First-principles data

crystal, symmetry, method, surface energy [J/m²]
VTaC(11-1) surface, "P21/m, no. 11", DFT-r2SCAN, 2.53